According to r²SCAN+rVV10, monoclinic In2Se5 [Cc] (absolute temperature 300 K) has an a-axis phonon thermal conductivity κph of 2.0 W/m·K, a κph ∥ b of 0.67 W/m·K and a lattice thermal conductivity along the c axis of 0.45 W/m·K.
According to r²SCAN + spin-orbit coupling, electrons in the conduction band of monoclinic Ba2Bi2O2Se3 [C2/m] (remark: The undoped crystal's own electrons and holes change the coefficient by 10 μV/K or more up to 10¹⁸ per cm³ at 900 K, and the second set's often at heavier doping and lower temperature too. Those values hang on the gap, and on giving electrons and holes the same relaxation time. r2SCAN usually makes a gap too narrow. HSE06 gives these bands a gap of 1.42 eV) has a 900 K Seebeck coefficient when doped to 1e+18 carriers per cubic centimeter of -646 μV K⁻¹, a 900 K Seebeck coefficient when doped to 1e+19 carriers per cubic centimeter of -467 μV K⁻¹, a 900 K Seebeck coefficient when doped to 1e+20 carriers per cubic centimeter of -268 μV K⁻¹ and a 900 K Seebeck coefficient when doped to 1e+21 carriers per cubic centimeter of -69 μV K⁻¹.